Relaxed structures from a DFT study of Ni(dmap)2 adsorbed on Al/Ni-terminated NiAl(110) precovered with 1.8 dmap per nm²

They can include metastable forms and reference structures, such as a clean host or a free molecule. Learned potentials proposed many of the starting structures, and made any amorphous part.

A slab (Al56C25H60N5Ni57O5), relaxed in rev-vdW-DF2 with the first 56 atoms held:
208
Lattice="14.112 0 0 -4.704 11.6418 0 0 0 32.5" pbc="T T F"
Ni 0 0 6
Ni 7.056 0 6
Al 4.704 0.832 6
Al 11.76 0.832 6
Ni 2.352 1.663 6
Ni 9.408 1.663 6
Al 0 2.495 6
Al 7.056 2.495 6
Ni 4.704 3.326 6
Ni 11.76 3.326 6
Al 2.352 4.158 6
Al 9.408 4.158 6
Ni 0 4.989 6
Ni 7.056 4.989 6
Al -2.352 5.821 6
Al 4.704 5.821 6
Ni 2.352 6.652 6
Ni 9.408 6.652 6
Al 0 7.484 6
Al 7.056 7.484 6
Ni -2.352 8.316 6
Ni 4.704 8.316 6
Al 2.352 9.147 6
Al 9.408 9.147 6
Ni 0 9.979 6
Ni 7.056 9.979 6
Al -2.352 10.81 6
Al 4.704 10.81 6
Ni 3.528 0 8.037
Ni 10.584 0 8.037
Al 1.176 0.832 8.037
Al 8.232 0.832 8.037
Ni 5.88 1.663 8.037
Ni 12.936 1.663 8.037
Al 3.528 2.495 8.037
Al 10.584 2.495 8.037
Ni 1.176 3.326 8.037
Ni 8.232 3.326 8.037
Al -1.176 4.158 8.037
Al 5.88 4.158 8.037
Ni 3.528 4.989 8.037
Ni 10.584 4.989 8.037
Al 1.176 5.821 8.037
Al 8.232 5.821 8.037
Ni -1.176 6.652 8.037
Ni 5.88 6.652 8.037
Al 3.528 7.484 8.037
Al 10.584 7.484 8.037
Ni 1.176 8.316 8.037
Ni 8.232 8.316 8.037
Al -1.176 9.147 8.037
Al 5.88 9.147 8.037
Ni -3.528 9.979 8.037
Ni 3.528 9.979 8.037
Al 1.176 10.81 8.037
Al 8.232 10.81 8.037
Ni -0.004 0.023 10.013
Ni 2.352 1.655 10.031
Al 0.009 2.505 10.033
Al 7.049 2.496 10.041
Ni 4.695 3.321 10.01
Ni 11.761 3.313 10.027
Ni 7.051 5.006 10
Al 4.699 5.829 10.047
Al 11.743 5.803 10.02
Ni 9.419 6.663 10.036
Al 9.4 9.147 10.043
Al 2.377 9.166 10.042
Ni 0.012 9.99 10.022
Ni 7.043 9.989 10.043
Ni 7.072 0.015 10.065
Al 4.706 0.833 10.051
Al 11.739 0.833 10.082
Al 2.346 4.163 10.062
Al 9.411 4.162 10.051
Ni 0.017 4.996 10.091
Al -0.005 7.487 10.11
Al 7.061 7.5 10.052
Ni 4.689 8.306 10.055
Al -2.351 10.8 10.074
Al 4.694 10.812 10.08
Ni 9.382 1.648 10.156
Ni 2.354 6.668 10.167
Ni -2.375 8.298 10.157
Ni 12.999 1.679 11.941
Ni 8.182 3.354 11.919
Ni 3.545 4.996 11.95
Ni -1.286 6.54 11.917
Ni 5.883 6.646 11.947
Ni 1.276 8.387 11.949
Ni -3.603 9.979 11.941
Ni 3.547 0.025 11.98
Ni 5.875 1.69 11.961
Ni 1.171 3.302 11.963
Ni 10.585 5.053 11.989
Ni 8.277 8.308 11.982
Ni 3.52 10.008 12.02
Ni 5.896 11.54 12.01
Al 5.867 4.169 12.138
Al 8.219 5.82 12.107
Al 5.887 9.119 12.148
Al 8.245 10.802 12.146
Al 1.193 0.812 12.19
Al 3.527 2.509 12.166
Al 10.597 2.581 12.165
Al -1.204 4.118 12.198
Al -1.131 9.182 12.188
Al 1.178 10.828 12.155
Al 1.151 5.812 12.365
Al 3.582 7.489 12.49
Al 8.172 0.888 12.588
Al 10.543 7.477 12.728
O 9.957 1.376 13.492
O -2.078 8.428 13.635
O 1.028 6.168 14.11
H 3.594 5.093 14.41
H 8.163 3.145 14.745
H 1.594 3.584 14.734
H 5.702 6.417 14.665
H 5.671 0.572 14.847
N 3.72 7.162 14.762
N 7.716 1.068 14.89
H 12.325 1.285 14.866
C 10.161 1.362 14.924
H 6.448 2.745 14.878
H 8.537 5.757 14.889
H 8.131 8.085 14.858
H 5.574 8.181 14.863
H 10.199 5.123 14.975
N 10.049 7.229 14.989
H 6.832 11.333 14.981
H 1.976 8.308 15.087
C -2.042 8.634 15.061
H 9.428 9.259 15.118
H 2.069 10.834 15.085
C 7.447 2.475 15.244
C 3.204 5.818 15.154
C 5.141 7.218 15.172
H -0.053 7.857 15.225
H 3.517 9.188 15.218
H -0.137 9.643 15.172
H 4.386 11.176 15.25
C 11.486 0.739 15.322
H 10.143 2.416 15.26
C 1.683 5.694 15.255
H -2.59 9.572 15.275
C 6.591 0.242 15.351
C 9.523 5.903 15.356
C 9.073 8.259 15.399
C 8.975 0.604 15.498
H -2.143 6.539 15.46
C 3.005 8.246 15.459
C 1.306 4.243 15.569
C -0.618 8.736 15.569
H 0.215 4.164 15.697
C -2.76 7.434 15.652
H 3.635 5.557 16.141
H 1.35 6.322 16.113
H 7.496 2.611 16.344
H 5.221 7.115 16.272
H 6.465 0.334 16.447
H 11.596 0.767 16.419
H 1.795 3.881 16.489
H 9.417 5.82 16.456
H 8.899 8.213 16.492
H 8.945 0.714 16.602
H 3.018 8.08 16.555
H -2.89 7.547 16.747
H -0.604 8.78 16.671
H 6.361 9.308 17.456
H 1.782 9.717 17.637
H 4.036 9.976 17.736
H 4.331 5.288 18.034
H -0.247 5.888 18.118
H 2.076 5.182 18.329
C 6.554 9.579 18.507
H 6.881 10.631 18.55
C 1.682 10.042 18.679
H 1.588 11.143 18.716
C 4.121 10.148 18.82
H 7.373 8.948 18.879
H 4.202 11.238 19.005
C 4.504 5.197 19.112
H 0.798 9.563 19.114
C -0.363 5.753 19.206
O 4.94 7.987 19.32
C 5.302 9.341 19.348
H 4.586 4.128 19.381
H -0.68 4.717 19.406
C 2.083 5.196 19.429
H 5.425 5.734 19.365
N 2.873 9.615 19.441
Ni 3.128 7.703 19.529
H -1.155 6.432 19.554
O 1.311 7.421 19.66
H 2.022 4.154 19.801
N 3.379 5.814 19.84
C 0.948 6.091 19.913
H 5.527 9.676 20.391
C 2.73 10.077 20.842
H 2.639 11.18 20.869
H 0.796 5.919 21.008
C 3.614 5.659 21.295
H 1.829 9.619 21.267
H 3.604 9.771 21.428
H 4.556 6.16 21.549
H 3.681 4.585 21.555
H 2.795 6.119 21.859

A slab (Al56C25H60N5Ni57O5, net moment 1.1 μB), relaxed in rev-vdW-DF2 with the first 56 atoms held:
208
Lattice="14.112 0 0 -4.704 11.6418 0 0 0 32.5" pbc="T T F"
Ni 0 0 6
Ni 7.056 0 6
Al 4.704 0.832 6
Al 11.76 0.832 6
Ni 2.352 1.663 6
Ni 9.408 1.663 6
Al 0 2.495 6
Al 7.056 2.495 6
Ni 4.704 3.326 6
Ni 11.76 3.326 6
Al 2.352 4.158 6
Al 9.408 4.158 6
Ni 0 4.989 6
Ni 7.056 4.989 6
Al -2.352 5.821 6
Al 4.704 5.821 6
Ni 2.352 6.652 6
Ni 9.408 6.652 6
Al 0 7.484 6
Al 7.056 7.484 6
Ni -2.352 8.316 6
Ni 4.704 8.316 6
Al 2.352 9.147 6
Al 9.408 9.147 6
Ni 0 9.979 6
Ni 7.056 9.979 6
Al -2.352 10.81 6
Al 4.704 10.81 6
Ni 3.528 0 8.037
Ni 10.584 0 8.037
Al 1.176 0.832 8.037
Al 8.232 0.832 8.037
Ni 5.88 1.663 8.037
Ni 12.936 1.663 8.037
Al 3.528 2.495 8.037
Al 10.584 2.495 8.037
Ni 1.176 3.326 8.037
Ni 8.232 3.326 8.037
Al -1.176 4.158 8.037
Al 5.88 4.158 8.037
Ni 3.528 4.989 8.037
Ni 10.584 4.989 8.037
Al 1.176 5.821 8.037
Al 8.232 5.821 8.037
Ni -1.176 6.652 8.037
Ni 5.88 6.652 8.037
Al 3.528 7.484 8.037
Al 10.584 7.484 8.037
Ni 1.176 8.316 8.037
Ni 8.232 8.316 8.037
Al -1.176 9.147 8.037
Al 5.88 9.147 8.037
Ni -3.528 9.979 8.037
Ni 3.528 9.979 8.037
Al 1.176 10.81 8.037
Al 8.232 10.81 8.037
Ni 9.414 1.638 10.027
Ni 2.36 1.658 10.016
Al 0.02 2.506 10.037
Al 7.073 2.485 10.035
Ni 4.724 3.304 9.997
Ni 0.013 5.001 10.019
Al 4.702 5.814 10.034
Al 0.013 7.499 10.027
Al 7.035 7.465 10.04
Ni 4.687 8.297 10.002
Al 9.415 9.124 10.048
Al 2.357 9.15 10.034
Al 4.704 0.825 10.06
Al 11.765 0.828 10.109
Ni 11.772 3.346 10.065
Al 9.405 4.15 10.056
Al 2.357 4.156 10.051
Ni 7.071 4.987 10.053
Al 11.747 5.834 10.069
Ni 2.352 6.651 10.145
Ni -2.326 8.335 10.074
Ni -0.01 9.999 10.136
Ni 7.065 9.992 10.097
Al -2.342 10.815 10.077
Al 4.702 10.799 10.065
Ni 2.327 11.621 10.072
Ni 9.388 11.638 10.092
Ni 9.379 6.628 10.151
Ni 5.9 1.658 11.945
Ni 3.601 4.915 11.919
Ni -1.114 6.708 11.929
Ni 8.171 8.273 11.925
Ni 1.156 8.409 11.902
Ni 3.581 0.001 12.006
Ni 13.046 1.771 11.964
Ni 1.219 3.333 11.977
Ni 8.213 3.346 11.976
Ni 10.624 4.869 11.976
Ni 5.825 6.615 11.972
Ni 3.5 9.925 11.967
Ni -3.516 9.963 11.977
Ni 5.775 11.605 12.034
Al 8.234 0.844 12.123
Al 10.559 2.474 12.107
Al 5.887 4.119 12.115
Al -1.105 4.197 12.141
Al 5.813 9.055 12.113
Al 1.24 0.831 12.152
Al 3.548 2.469 12.157
Al 10.589 7.509 12.192
Al 8.309 10.701 12.224
Al 1.17 5.835 12.27
Al 3.48 7.457 12.333
Al -1.165 9.156 12.511
Al 1.236 10.839 12.537
Al 8.153 5.823 12.565
O 9.96 6.189 13.486
O 7.359 11.537 13.521
O 2.344 6.459 13.656
O -1.038 9.399 14.345
O 1.245 10.942 14.386
H 7.816 0.193 14.563
H 6.201 1.858 14.602
H 1.48 4.103 14.711
H -2.352 7.866 14.691
H 11.433 4.207 14.826
H 3.612 5.31 14.824
H 5.66 5.418 14.832
H -1.797 5.749 14.767
H 8.291 7.849 14.83
H -3.515 9.902 14.779
H 4.155 2.674 14.907
H 6.698 3.969 14.919
N 7.728 5.793 14.851
C 2.677 5.889 14.947
C 10.162 5.956 14.903
H 6.213 9.625 14.925
C 7.331 11.467 14.95
H 1.184 0.49 14.975
H 12.849 1.802 15.017
H 9 4.145 14.991
H 6.564 7.522 14.992
H 11.077 1.757 15.083
H 5.212 11.074 15.122
C 11.455 5.235 15.219
Ni -0.576 11.166 15.2
C 2.213 11.607 15.183
C 6.573 5 15.277
C 7.558 7.182 15.309
C -1.857 8.681 15.252
H 8.273 10.999 15.29
C 1.59 4.939 15.422
C 8.953 5.178 15.38
H 10.165 6.946 15.391
H 3.782 7.645 15.446
C 6.167 10.61 15.413
C 11.998 1.27 15.478
H 0.616 5.447 15.503
C 6.334 1.319 15.558
C -2.961 9.633 15.697
C 2.948 7.07 15.884
H -0.33 7.31 15.871
H 2.067 7.742 15.866
H 3.26 9.872 15.891
C 4.269 2.491 15.986
C 1.331 0.341 16.055
N 4.997 1.223 16.204
H 7.03 1.902 16.197
H 11.594 5.201 16.312
C -0.99 8.055 16.337
C 2.663 10.691 16.314
N -2.412 10.887 16.283
H 3.273 2.43 16.44
H 4.804 3.342 16.45
H 1.866 4.531 16.407
H 6.484 5.001 16.382
H 7.647 7.246 16.413
H -3.67 9.159 16.408
H 0.361 0.12 16.54
H 1.729 1.268 16.486
H 8.934 5.144 16.49
H 6.196 10.46 16.503
H -0.341 8.815 16.799
H 1.796 10.239 16.821
N 12.084 1.369 16.94
H -0.215 2.444 16.863
H 5.308 7.262 17.089
H -1.59 7.562 17.12
H 3.278 11.228 17.056
H 12.483 3.459 17.248
H 10.13 0.642 17.276
H 10.261 2.424 17.324
N 3.301 6.658 17.25
C 12.94 2.458 17.398
C 10.78 1.47 17.581
C 5.167 1.057 17.663
C -2.276 10.723 17.746
H 1.309 6.22 17.792
C 4.459 7.368 17.776
H 5.553 0.063 17.907
H 4.271 8.456 17.929
H -1.49 10.004 17.995
H 5.869 1.821 18.054
H 2.668 0.046 18.204
H 4.204 1.2 18.165
C 2.181 6.766 18.174
H -3.234 10.372 18.18
H 1.872 7.825 18.341
H 13.142 2.34 18.475
H 10.898 1.431 18.674
H 4.746 6.937 18.748
H 2.458 6.335 19.148

A slab (Al56C15H36N3Ni56O3), relaxed in rev-vdW-DF2 with the first 56 atoms held:
169
Lattice="14.112 0 0 -4.704 11.6418 0 0 0 32.5" pbc="T T F"
Ni 0 0 6
Ni 7.056 0 6
Al 4.704 0.832 6
Al 11.76 0.832 6
Ni 2.352 1.663 6
Ni 9.408 1.663 6
Al 0 2.495 6
Al 7.056 2.495 6
Ni 4.704 3.326 6
Ni 11.76 3.326 6
Al 2.352 4.158 6
Al 9.408 4.158 6
Ni 0 4.989 6
Ni 7.056 4.989 6
Al -2.352 5.821 6
Al 4.704 5.821 6
Ni 2.352 6.652 6
Ni 9.408 6.652 6
Al 0 7.484 6
Al 7.056 7.484 6
Ni -2.352 8.316 6
Ni 4.704 8.316 6
Al 2.352 9.147 6
Al 9.408 9.147 6
Ni 0 9.979 6
Ni 7.056 9.979 6
Al -2.352 10.81 6
Al 4.704 10.81 6
Ni 3.528 0 8.037
Ni 10.584 0 8.037
Al 1.176 0.832 8.037
Al 8.232 0.832 8.037
Ni 5.88 1.663 8.037
Ni 12.936 1.663 8.037
Al 3.528 2.495 8.037
Al 10.584 2.495 8.037
Ni 1.176 3.326 8.037
Ni 8.232 3.326 8.037
Al -1.176 4.158 8.037
Al 5.88 4.158 8.037
Ni 3.528 4.989 8.037
Ni 10.584 4.989 8.037
Al 1.176 5.821 8.037
Al 8.232 5.821 8.037
Ni -1.176 6.652 8.037
Ni 5.88 6.652 8.037
Al 3.528 7.484 8.037
Al 10.584 7.484 8.037
Ni 1.176 8.316 8.037
Ni 8.232 8.316 8.037
Al -1.176 9.147 8.037
Al 5.88 9.147 8.037
Ni -3.528 9.979 8.037
Ni 3.528 9.979 8.037
Al 1.176 10.81 8.037
Al 8.232 10.81 8.037
Ni -0.005 0.022 10.013
Ni 2.353 1.657 10.032
Al 0.009 2.505 10.034
Al 7.049 2.495 10.042
Ni 4.695 3.322 10.013
Ni 11.762 3.311 10.027
Ni 7.05 5.005 10.001
Al 4.698 5.828 10.048
Al 11.742 5.801 10.018
Ni 9.419 6.662 10.037
Al 9.4 9.146 10.043
Al 2.378 9.166 10.041
Ni 0.013 9.992 10.02
Ni 7.044 9.987 10.04
Ni 7.072 0.015 10.062
Al 4.708 0.835 10.05
Al 11.739 0.831 10.082
Al 2.347 4.163 10.063
Al 9.409 4.16 10.051
Ni 0.017 4.995 10.088
Al -0.004 7.487 10.11
Al 7.061 7.498 10.051
Ni 4.69 8.305 10.054
Al -2.351 10.801 10.073
Al 4.695 10.812 10.078
Ni 9.381 1.647 10.155
Ni 2.353 6.668 10.168
Ni -2.376 8.297 10.153
Ni 12.997 1.676 11.941
Ni 8.18 3.35 11.921
Ni -1.287 6.535 11.914
Ni 5.885 6.644 11.948
Ni 1.28 8.392 11.947
Ni -3.607 9.981 11.939
Ni 3.55 0.03 11.977
Ni 5.879 1.691 11.964
Ni 1.173 3.304 11.966
Ni 3.545 4.994 11.953
Ni 10.585 5.045 11.985
Ni 8.276 8.306 11.981
Ni 3.524 10.01 12.018
Ni 5.891 11.541 12.009
Al 5.867 4.168 12.144
Al 8.22 5.816 12.107
Al 5.888 9.119 12.145
Al 8.242 10.801 12.146
Al 1.194 0.813 12.188
Al 3.527 2.511 12.174
Al 10.596 2.575 12.164
Al -1.203 4.114 12.196
Al -1.128 9.186 12.168
Al 1.181 10.832 12.153
Al 1.155 5.806 12.361
Al 3.584 7.484 12.472
Al 8.169 0.884 12.608
Al 10.546 7.471 12.704
O 9.946 1.385 13.499
O -2.093 8.453 13.61
O 1.027 6.234 14.089
H 3.549 5.108 14.506
H 5.675 6.38 14.656
H 8.133 3.121 14.78
N 3.719 7.182 14.778
H 5.602 8.148 14.848
H 5.673 0.533 14.918
N 7.716 1.039 14.913
H 12.322 1.334 14.859
C 10.157 1.373 14.931
H 6.423 2.697 14.906
H 1.533 3.655 14.861
H 8.617 5.681 14.887
H 8.129 7.997 14.851
H 10.3 5.109 14.958
N 10.074 7.207 14.98
C -2.064 8.679 15.031
H 6.858 11.37 14.973
H 2.013 8.386 15.07
H 3.574 9.231 15.125
H 9.383 9.214 15.113
H -0.198 9.757 15.113
H 2.084 10.794 15.061
C 3.161 5.87 15.211
C 5.144 7.2 15.165
H -0.046 7.978 15.2
H -2.644 9.6 15.235
C 11.495 0.772 15.319
C 7.426 2.44 15.273
H 10.122 2.426 15.268
C 1.635 5.79 15.271
C 9.6 5.863 15.347
H 4.416 11.17 15.254
C 6.61 0.188 15.377
H -2.095 6.585 15.447
C 9.064 8.202 15.392
C 3.046 8.317 15.426
C 8.987 0.593 15.51
C -0.643 8.841 15.53
C 1.209 4.366 15.638
C -2.74 7.461 15.636
H 0.111 4.316 15.701
H 1.293 6.459 16.092
H 3.556 5.637 16.222
H 5.24 7.092 16.263
H 11.613 0.8 16.415
H 7.469 2.573 16.373
H 9.506 5.772 16.448
H 6.518 0.229 16.481
H 8.893 8.149 16.485
H 3.07 8.222 16.53
H 8.963 0.692 16.614
H 1.631 4.059 16.609
H -0.626 8.915 16.63
H -2.87 7.578 16.73
